DFT (PBEsol) predicts that TiNi [P31m, trigonal] (-2% strain applied along the [0001] axis) has a ⟨ε_⊥⟩ of 0.798 %.
HSE06 hybrid DFT gives Mg2SiS4 [P-3m1] (-2% uniaxial strain along [11-20]) a ⟨ε_⊥⟩ of 0.614 %.
r2SCAN meta-GGA gives Al5As2Sb3 [R-3m, rhombohedral] (+1% strain applied along the [0001] axis) a ⟨ε_⊥⟩ of -0.297 %.
r2SCAN meta-GGA predicts that TlBa2PCl2 [P-6m2, hexagonal] (-2.25% strain applied along the [1-100] axis) has a ⟨ε_⊥⟩ of 0.734 %.
DFT (PBEsol) gives Ti2Co [I4/mmm] (+1.2% uniaxial strain along [110]) a ⟨ε_⊥⟩ of -0.383 %.
r2SCAN+D3(BJ) predicts that W2Mo2S5Te3 [P3m1] (-0.8% uniaxial strain along [11-20]) has a ⟨ε_⊥⟩ of 0.149 %.
HSE06+D3 predicts that hexagonal mercury oxide (+1% strain applied along the [11-20] axis) has a ⟨ε_⊥⟩ of -0.233 %.
r2SCAN meta-GGA gives W2Zr3 [I4/mmm, tetragonal] (+0.8% strain applied along the [001] axis) a ⟨ε_⊥⟩ of -0.274 %.
DFT (PBEsol) gives Co5Y [P6/mmm, hexagonal] (+1.5% strain applied along the [11-20] axis) a ⟨ε_⊥⟩ of -0.458 %.
r2SCAN meta-GGA gives kesterite-type ZnCu2GeTe4 (+1.5% strain applied along the [001] axis) a ⟨ε_⊥⟩ of -0.518 %.
HSE06 hybrid DFT predicts that silicon(IV) oxide (SiO2) [P6_322, hexagonal] (-1.6% strain applied along the [11-20] axis) (remark: doubtful: the cell's symmetry or starting geometry may have kept it from a lower structure) has a ⟨ε_⊥⟩ of -0.064 %.
DFT (PBEsol) gives GaCuDy2 [P4/mmm, tetragonal] (-2.25% strain applied along the [001] axis) (remark: not the ground state) a ⟨ε_⊥⟩ of 0.837 %.
DFT (PBEsol) predicts that CuNpPO [P4/nmm, tetragonal] (+2.4% strain applied along the [001] axis) has a ⟨ε_⊥⟩ of -0.694 %.
r2SCAN meta-GGA predicts that TiSiC2 [P6_3mc, hexagonal] (+1.5% strain applied along the [11-20] axis) has a ⟨ε_⊥⟩ of -0.350 %.
r2SCAN meta-GGA gives AlB2-type tantalum diboride [P6/mmm, hexagonal] (+1.2% strain applied along the [11-20] axis) a ⟨ε_⊥⟩ of -0.310 %.
rev-vdW-DF2 predicts that europium(III) oxybromide (EuOBr) [P4/nmm, tetragonal] (+0.8% strain applied along the [001] axis) has a ⟨ε_⊥⟩ of -0.144 %.
HSE06 hybrid DFT gives Al4As3Sb [R3m] (+1% uniaxial strain along [0001]) a ⟨ε_⊥⟩ of -0.195 %.
r2SCAN meta-GGA predicts that beta-Sn [I41/amd] (-1.2% uniaxial strain along [001]) has a ⟨ε_⊥⟩ of 0.392 %.
r2SCAN meta-GGA gives AlGa4InN6 [P3, trigonal] (-1.5% strain applied along the [0001] axis) a ⟨ε_⊥⟩ of 0.333 %.
HSE06+D3 gives Zr2Hf2S7Se [P3m1, trigonal] (+2% strain applied along the [0001] axis) a ⟨ε_⊥⟩ of -0.037 %.
r2SCAN meta-GGA predicts that In3N2Sb [P31m, trigonal] (+2% strain applied along the [0001] axis) has a ⟨ε_⊥⟩ of -0.585 %.
DFT (PBEsol) predicts that CuGdSTe [R-3m, rhombohedral] (+0.5% strain applied along the [0001] axis) has a ⟨ε_⊥⟩ of -0.175 %.
r2SCAN meta-GGA gives Al6MoNb [P4/mmm, tetragonal] (-3% strain applied along the [001] axis) a ⟨ε_⊥⟩ of 0.684 %.
r2SCAN meta-GGA gives Cu7W6 [R-3m, rhombohedral] (+3% strain applied along the [1-100] axis) a ⟨ε_⊥⟩ of -0.999 %.
HSE06 hybrid DFT predicts that Ag2MgSiTe4 [I-42m, tetragonal] (-1.5% strain applied along the [110] axis) has a ⟨ε_⊥⟩ of 0.517 %.
HSE06 hybrid DFT predicts that LiNbO3-type lithium metatantalate (+1% strain applied along the [1-100] axis) has a ⟨ε_⊥⟩ of -0.181 %.
HSE06+D3 gives beta-acetonitrile (methyl cyanide) (+3% strain applied along the [010] axis) a ⟨ε_⊥⟩ of -0.819 %.
r2SCAN meta-GGA gives Zr6In2N [P4/mmm] (-1% uniaxial strain along [110]) a ⟨ε_⊥⟩ of 0.373 %.
DFT (PBEsol) gives Ti3IrCo2 [P-3m1] (+2% uniaxial strain along [1-100]) a ⟨ε_⊥⟩ of -0.694 %.
HSE06 hybrid DFT gives CdZn5S6 [R3] (+1.5% uniaxial strain along [11-20]) a ⟨ε_⊥⟩ of -0.453 %.
r2SCAN meta-GGA gives InAuPd [I4mm, tetragonal] (-0.75% strain applied along the [001] axis) a ⟨ε_⊥⟩ of 0.355 %.
r2SCAN meta-GGA predicts that GaIr2Ti [I4/mmm, tetragonal] (-2% strain applied along the [001] axis) has a ⟨ε_⊥⟩ of 0.673 %.